First-principles data

AgIn2Te3I [P1], neutral In vacancy (next to 4 Te), 28-atom cell, from the pure elements by DFT-LDA (remark: doubtful: it includes the strain energy of another functional's geometry) → energy of formation 2.70 eV
Au3Ca2Sn2 [C2/m], neutral Ca vacancy (V_{Ca}) (next to 6 Au, 2 Ca and 6 Sn), 42-atom supercell, elemental reference states by PET-MAD-S 1.6 (machine-learned potential) → energy of formation 3.05 eV
SnGe3Te4 [R3m], neutral Ge vacancy, 32-atom cell, from the pure elements by SevenNet-l3i5 (machine-learned potential) → energy of formation 0.25 eV
InGa4AlSb6 [Pm], neutral Ga vacancy (site 2 of 4), 24-atom cell, from the pure elements by r2SCAN meta-GGA (remark: doubtful) → energy of formation 2.42 eV
Hf2Se3Te [Cm], neutral Cu in an interstitial position (Cu_{i}), 36-atom supercell, elemental reference states by HSE06+D3(BJ) (remark: doubtful: it includes the strain energy of another functional's geometry) → energy of formation 0.53 eV
BiPt9Sn2 [P4/mmm], neutral antisite Sn on the Pt sublattice (Sn_{Pt}) (site 3 of 4), 24-atom supercell, elemental reference states by HSE06 hybrid DFT (remark: doubtful: it includes the strain energy of another functional's geometry) → energy of formation 2.19 eV
Al2BaMgSi [Imm2], neutral Al vacancy (V_{Al}) (4-fold site), 25-atom supercell, elemental reference states by r2SCAN meta-GGA → energy of formation 1.14 eV
AuScSi [P-6m2], neutral O in an interstitial position (O_{i}), 24-atom supercell, elemental reference states by r2SCAN meta-GGA (remark: doubtful: the cell, or its vacuum, may be too small for this result) → energy of formation -2.99 eV
zinc oxide (ZnO) [R3m], neutral Zn vacancy (V_{Zn}) (site 3 of 3), in the oxygen-rich limit, using a cell of 24 atoms by r2SCAN meta-GGA → energy of formation 2.76 eV
Al3As3GaSb [P3m1], neutral antisite Al on the Sb sublattice (Al_{Sb}), 32-atom supercell, elemental reference states by HSE06 hybrid DFT (remark: doubtful: it includes the strain energy of another functional's geometry) → energy of formation 2.30 eV
Cl6NbRb2 [Fm-3m], neutral Nb vacancy (V_{Nb}), 36-atom supercell, elemental reference states by DFT (PBEsol) → energy of formation 5.90 eV
Li2BiSbTe4 [P2/m], neutral F interstitial, 32-atom cell, from the pure elements by r2SCAN+D3(BJ)-ATM (remark: doubtful: it includes the strain energy of another functional's geometry) → energy of formation -2.46 eV
Ir7Mo [Fm-3m], neutral antisite Mo on the Ir sublattice (Mo_{Ir}) (next to 12 Ir), in the iridium-rich limit, using a cell of 32 atoms by rMS-RPBEl (remark: doubtful: it includes the strain energy of another functional's geometry) → energy of formation -0.02 eV
SbSe3Te4Y8 [R-3m], neutral C in an interstitial position (C_{i}), 32-atom supercell, elemental reference states by SOGGA11 (remark: doubtful: it includes the strain energy of another functional's geometry) → energy of formation 1.99 eV
Ag2Au9Sr3 [C2/m], neutral Sr vacancy (V_{Sr}) (16-fold site), 28-atom supercell, elemental reference states by HSE06 hybrid DFT (remark: doubtful: it includes the strain energy of another functional's geometry) → energy of formation 3.41 eV
AsGa8P7 [R3], neutral P vacancy (V_{P}) (site 1 of 3), 32-atom supercell, elemental reference states by HSE06 hybrid DFT (remark: doubtful: it includes the strain energy of another functional's geometry) → energy of formation 2.81 eV
CsGdTe4 [P4/nbm], neutral Gd self-interstitial (Gd_{i}), 24-atom supercell, elemental reference states by HSE06 hybrid DFT (remark: doubtful: it includes the strain energy of another functional's geometry) → energy of formation 1.55 eV
Nb3W5 [Im-3m], neutral W-on-Nb antisite, 32-atom cell, W-rich by DFT (PBEsol) → energy of formation -0.21 eV
Cu2Ga3La [P6/mmm], neutral Cu self-interstitial (Cu_{i}), 36-atom supercell, elemental reference states by DFT (PBEsol) → energy of formation 2.03 eV
barium thioaluminate (BaAl2S4) [P4/nbm], neutral S vacancy (V_{S}), 28-atom supercell, elemental reference states by DFT-LDA (remark: doubtful: it includes the strain energy of another functional's geometry) → energy of formation 3.82 eV
S3Se2TeZn6 [Cm], neutral antisite Te on the Se sublattice (Te_{Se}) (site 1 of 2), 36-atom supercell, elemental reference states by DFT-LDA (remark: doubtful: it includes the strain energy of another functional's geometry) → energy of formation 0.69 eV
Pt5Rh3 [I4/mmm], neutral Rh vacancy (V_{Rh}) (next to 10 Pt and 2 Rh), in the rhodium-rich limit, using a cell of 32 atoms by DFT (PBEsol) → energy of formation 1.07 eV
neptunium monosulfide (NpS) [Pm-3m], neutral S vacancy (V_{S}), in the neptunium-rich limit, using a cell of 32 atoms by SevenNet-l3i5 (machine-learned potential) → energy of formation 0.88 eV
AuCa3Ge2In3 [P31m], neutral H in an interstitial position (H_{i}), 27-atom supercell, elemental reference states by PET-OMat-S (machine-learned potential) → energy of formation 0.30 eV
La6P2Se3Si [C2/m], neutral H in an interstitial position (H_{i}), 36-atom supercell, elemental reference states by r2SCAN+rVV10 (remark: doubtful: it includes the strain energy of another functional's geometry) → energy of formation -0.10 eV
Pd4Sb4Sr3 [Pmmm], neutral antisite Pd on the Sb sublattice (Pd_{Sb}) (10-fold site), 33-atom supercell, elemental reference states by r2SCAN+SOC (remark: doubtful: it includes the strain energy of another functional's geometry) → energy of formation 1.62 eV
In4Ga2Se5S [P3m1], neutral In vacancy (site 3 of 4), 36-atom cell, from the pure elements by HSE06+D3(BJ) (remark: doubtful: it includes the strain energy of another functional's geometry) → energy of formation 3.11 eV
cobalt phosphoselenide (CoPSe) [P213], neutral antisite Co on the Se sublattice (Co_{Se}), 48-atom supercell, elemental reference states by PET-OMat-S (machine-learned potential) → energy of formation 2.66 eV
Nb2Pd9Sb [P4/mmm], neutral antisite Sb on the Pd sublattice (Sb_{Pd}) (site 1 of 4), 24-atom supercell, elemental reference states by HSE06 hybrid DFT (remark: doubtful: it includes the strain energy of another functional's geometry) → energy of formation 1.96 eV
Pt2S7Sn2Te [Cm], neutral antisite Te on the Sn sublattice (Te_{Sn}) (next to 5 S and 1 Te), 24-atom supercell, elemental reference states by r2SCAN meta-GGA → energy of formation 2.02 eV
AlTi2 [P-62m], neutral Al vacancy (V_{Al}), in the aluminum-rich limit, using a cell of 36 atoms by r2SCAN meta-GGA → energy of formation 3.57 eV
Ga5LaRh [P4/mmm], neutral La vacancy (V_{La}), 28-atom supercell, elemental reference states by r2SCAN meta-GGA → energy of formation 3.53 eV